With TPSS, we obtain for O substituting for N (site 3 of 8) in Hf3Zr4TaN8 [P3m1] (12.5% O) a density of states N(E) averaged over approximately EF ± 0.4 eV of 0.310 states/eV per atom.